DFT results

r2SCAN+rVV10 and HSE06 run on Ag(AsF6)2 (P-1) finished: frequency of the strongest IR mode = 328 cm^-1, maximum IR mode intensity = 585 km/mol, sum of IR intensities = 3495 km/mol, ω_LO,max = 786 cm^-1